{"formula": "CoPtNi2Si4", "sg": "Amm2, no. 38", "case": "Amm2-ordered, unlike-pair fraction 60%", "xc": "HISS", "remark": "doubtful: it includes the strain energy of another functional's geometry", "total energy minus that of the I4mm configuration in which 100% of pairs are unlike [meV/atom]": 0.472}